DFT results

r²SCANh gives the indium gallium selenide InGaSe₃ (P6₁) a low-frequency dielectric constant of 11.4.

HSE06 predicts that baddeleyite (zirconium(IV) oxide) has a low-frequency dielectric constant of 19.2. Experiment gives it a static permittivity of 25 (monoclinic).